DFT results

With M06-SX, we obtain for Pd3In2 [P-3m1] a density of states within about 0.2 eV of the Fermi level of 0.317 states/eV per atom.
Calculations on SnSi$_6$C$_3$Ge$_4$ [Cm, No. 8] with MS1 (remark: doubtful: it includes the strain energy of another functional's geometry) yield an energy of formation of 0.2 eV per atom.